{"formula": "Co3CuIn2", "sg": "P3m1", "xc": "HSE06", "remark": "doubtful: it includes the strain energy of another functional's geometry", "formation energy per atom [eV atom⁻¹]": 0.23}
{"formula": "intermetallic RuCrCoGa", "sg": "F-43m", "xc": "r2SCAN+rVV10", "formation energy per atom [eV atom⁻¹]": -0.15}
{"formula": "cadmium manganese silicide CdMnSi", "sg": "P4/nmm", "xc": "HSE06", "remark": "not the ground state", "formation energy per atom [eV atom⁻¹]": 0.06}
{"formula": "Hf3NbC3N", "sg": "Amm2", "xc": "AM05", "remark": "doubtful: it includes the strain energy of another functional's geometry", "formation energy per atom [eV atom⁻¹]": -1.21}
{"formula": "Sn5SSe3Te", "sg": "I4mm", "xc": "LAK", "remark": "doubtful: it includes the strain energy of another functional's geometry", "formation energy per atom [eV atom⁻¹]": -0.27}
{"formula": "Ag2LiSbS4", "sg": "I-42m", "xc": "WC", "remark": "doubtful: it includes the strain energy of another functional's geometry", "formation energy per atom [eV atom⁻¹]": -0.34}
{"formula": "intermetallic Hf2Ni4ZnGa", "sg": "P-3m1", "xc": "HSE06", "remark": "doubtful: it includes the strain energy of another functional's geometry", "formation energy per atom [eV atom⁻¹]": -0.52}
{"formula": "W4SiC", "sg": "P4/mcc", "xc": "r2SCAN", "formation energy per atom [eV atom⁻¹]": 0.14}
{"formula": "NbV2Se4Te2", "sg": "P3m1", "case": "spins ferromagnetic", "xc": "MS-B86bl", "remark": "doubtful: it includes the strain energy of another functional's geometry", "formation energy per atom [eV atom⁻¹]": -0.57}
{"formula": "CuSiF6 (copper fluorosilicate)", "sg": "P-31c", "xc": "PBEsol", "formation energy per atom [eV atom⁻¹]": -2.48}
{"formula": "vanadium tantalum niobium oxide V2TaNbO8", "sg": "Cmm2", "case": "spins ferromagnetic", "xc": "r2SCAN+rVV10", "remark": "doubtful: it includes the strain energy of another functional's geometry", "formation energy per atom [eV atom⁻¹]": -2.91}
{"formula": "Ca4Ir4Si3Ge", "sg": "R3", "xc": "HSE06", "formation energy per atom [eV atom⁻¹]": -0.71}
{"formula": "Sc2MnRuCo4C2", "sg": "I4/mmm", "xc": "PET-OMat-S (machine-learned potential)", "formation energy per atom [eV atom⁻¹]": -0.29}
{"formula": "WC (tungsten carbide)", "sg": "P2_13", "xc": "MACE-MPA-0 (machine-learned potential)", "formation energy per atom [eV atom⁻¹]": 0.24, "measured": "WC (P-6m2): formation enthalpy -38.09 kJ/mol (298 K)"}
{"formula": "Yb2H3Br", "sg": "P-3m1", "xc": "PBEsol", "formation energy per atom [eV atom⁻¹]": -1.15}
{"formula": "Ir3NiGe4", "sg": "Pm", "xc": "r2SCAN", "formation energy per atom [eV atom⁻¹]": -0.36}
{"formula": "intermetallic Hg2SnBi5", "sg": "Cm", "xc": "PBEsol", "formation energy per atom [eV atom⁻¹]": 0.05}
{"formula": "ErRu2GeC", "sg": "Cmcm", "xc": "r2SCAN", "remark": "doubtful: it includes the strain energy of another functional's geometry", "formation energy per atom [eV atom⁻¹]": -0.41}
{"formula": "intermetallic YPd4Cu2Ga", "sg": "R-3m", "xc": "PET-OMAD-S (machine-learned potential)", "formation energy per atom [eV atom⁻¹]": -0.54}
{"formula": "zirconium chromium phosphide ZrCrP", "sg": "Pnma", "xc": "r2SCAN", "formation energy per atom [eV atom⁻¹]": -1.02}
{"formula": "barium strontium cadmium telluride BaSr2CdTe4", "sg": "P2/m", "xc": "PBEsol", "formation energy per atom [eV atom⁻¹]": -1.27}
{"formula": "CsRb3Cd4O2Te4", "sg": "P1", "xc": "PBEsol", "formation energy per atom [eV atom⁻¹]": -0.90}
{"formula": "P2S2Te", "sg": "I4/mmm", "xc": "RPA@r2SCAN", "formation energy per atom [eV atom⁻¹]": 0.43}
{"formula": "lanthanum indium telluride La2InTe", "sg": "R-3m", "xc": "r2SCAN", "formation energy per atom [eV atom⁻¹]": -1.17}